- ZnCoMo (#107): r²SCAN + spin-orbit coupling magnetocrystalline anisotropy energy per unit volume 0.065 MJ/m³, magnetocrystalline anisotropy energy 0.016 meV per magnetic atom
- VMn11Ga2Al2 (R-3m): r²SCAN + spin-orbit coupling magnetocrystalline anisotropy energy per unit volume -0.12 MJ/m³, magnetocrystalline anisotropy energy -0.014 meV per magnetic atom
- MnFeAl2 (Pmmm): r²SCAN + spin-orbit coupling magnetocrystalline anisotropy energy per unit volume 0.0018 MJ/m³, magnetocrystalline anisotropy energy 0.0003 meV per magnetic atom
- FeClF₆ (#4): r²SCAN + spin-orbit coupling magnetocrystalline anisotropy energy per unit volume 0.015 MJ/m³
- CoFeSc₄ (#123): r²SCAN + spin-orbit coupling magnetocrystalline anisotropy energy per unit volume -0.030 MJ/m³, magnetocrystalline anisotropy energy -0.011 meV per magnetic atom
- Ni₅Ge (#12): r²SCAN + spin-orbit coupling magnetocrystalline anisotropy energy per unit volume 0.49 MJ/m³, magnetocrystalline anisotropy energy 0.040 meV per magnetic atom, μ₀H_a 3.7 T
- Cu₂PtRh (#166): r²SCAN + spin-orbit coupling magnetocrystalline anisotropy energy per unit volume -1.30 MJ/m³, magnetocrystalline anisotropy energy -0.43 meV per magnetic atom
- Fe₁₀NbY (#47): r²SCAN + spin-orbit coupling magnetocrystalline anisotropy energy per unit volume 0.044 MJ/m³, magnetocrystalline anisotropy energy 0.0046 meV per magnetic atom, μ₀H_a 0.069 T, magnetic hardness parameter κ 0.15, BH_max limit 84 kJ/m³
- FeZr (#221): r²SCAN + spin-orbit coupling magnetocrystalline anisotropy energy per unit volume 0.26 MJ/m³, magnetocrystalline anisotropy energy 0.053 meV per magnetic atom
- NbCrCa₂O₆ (#225): r²SCAN + spin-orbit coupling magnetocrystalline anisotropy energy per unit volume -0.017 MJ/m³
- Fe₄TiHf₃ (#123): r²SCAN + spin-orbit coupling magnetocrystalline anisotropy energy per unit volume 0.94 MJ/m³, magnetocrystalline anisotropy energy 0.35 meV per magnetic atom
- Co₂NbTi (#123): r²SCAN + spin-orbit coupling magnetocrystalline anisotropy energy per unit volume -0.058 MJ/m³, magnetocrystalline anisotropy energy -0.010 meV per magnetic atom
- Ni₆AgS₈ (#148): r²SCAN + spin-orbit coupling magnetocrystalline anisotropy energy per unit volume -0.0032 MJ/m³, magnetocrystalline anisotropy energy -0.0008 meV per magnetic atom
- CrCuTlS₃ (#11): r²SCAN + spin-orbit coupling magnetocrystalline anisotropy energy per unit volume 0.0017 MJ/m³, magnetocrystalline anisotropy energy 0.0013 meV per magnetic atom
- IrNi₂Se₄ (#74): r²SCAN + spin-orbit coupling magnetocrystalline anisotropy energy per unit volume 0.035 MJ/m³, magnetocrystalline anisotropy energy 0.014 meV per magnetic atom
- Pt₅Fe (#38): r²SCAN + spin-orbit coupling magnetocrystalline anisotropy energy per unit volume 4.69 MJ/m³, magnetocrystalline anisotropy energy 2.6 meV per magnetic atom, μ₀H_a 17 T, magnetic hardness parameter κ 3.57, BH_max limit 92 kJ/m³
- Ga₃Co₄Ge (#146): r²SCAN + spin-orbit coupling magnetocrystalline anisotropy energy per unit volume 0.21 MJ/m³, magnetocrystalline anisotropy energy 0.032 meV per magnetic atom, μ₀H_a 1.4 T, magnetic hardness parameter κ 1.34, BH_max limit 29 kJ/m³
- Al₅Cr₂Ti (#139): r²SCAN + spin-orbit coupling magnetocrystalline anisotropy energy per unit volume 0.049 MJ/m³, magnetocrystalline anisotropy energy 0.018 meV per magnetic atom
- VSeBr (C2/m): r²SCAN + spin-orbit coupling magnetocrystalline anisotropy energy per unit volume 0.10 MJ/m³, magnetocrystalline anisotropy energy 0.045 meV per magnetic atom
- MnNi4Al (C2/m): r²SCAN + spin-orbit coupling magnetocrystalline anisotropy energy per unit volume 0.54 MJ/m³, magnetocrystalline anisotropy energy 0.23 meV per magnetic atom
- CuCo₂Sc₅ (#140): r²SCAN + spin-orbit coupling magnetocrystalline anisotropy energy per unit volume 0.12 MJ/m³, magnetocrystalline anisotropy energy 0.056 meV per magnetic atom
- AlNi₉Mn₂ (#123): r²SCAN + spin-orbit coupling magnetocrystalline anisotropy energy per unit volume -0.18 MJ/m³, magnetocrystalline anisotropy energy -0.015 meV per magnetic atom
- Y2Co5B4 (Fmmm): r²SCAN + spin-orbit coupling magnetocrystalline anisotropy energy per unit volume 0.0092 MJ/m³, magnetocrystalline anisotropy energy 0.0071 meV per magnetic atom
- MnNiZn (Imm2): r²SCAN + spin-orbit coupling magnetocrystalline anisotropy energy per unit volume 0.65 MJ/m³, magnetocrystalline anisotropy energy 0.077 meV per magnetic atom, μ₀H_a 1.2 T, magnetic hardness parameter κ 0.69, BH_max limit 344 kJ/m³